First-principles data

Formula & Space group & Case & Method & Result \\
\hline
PbPtF6 & R-3 & - & DFT-HSE06 & calculated minimum direct band gap 4.47 eV \\
LuMoBO6 & P21 & - & r2SCAN+rVV10 & ΔH$_{f}$ -2.79 eV/atom \\
TiCl$_{2}$ & P$\bar{3}$m1, #164 & double counting: following, kelvin: 600 & PBEsol+DMFT at 600 K, paramagnetic & PM-phase electronic gap within DMFT 1.5 eV; largest PM-state long-lived site magnetic moment along one axis calculated with DMFT 2.0 μ_B; largest equal-time local moment ⟨m_z²⟩^(1/2) from dynamical mean-field theory (DMFT) 2.08 μ_B \\
CsPbPS$_{4}$ & Pnma, #62 & - & the Bethe-Salpeter equation (on r2SCAN's bands) & BSE-calculated electron–hole binding energy of the lowest-lying spin-singlet exciton 0.525 eV \\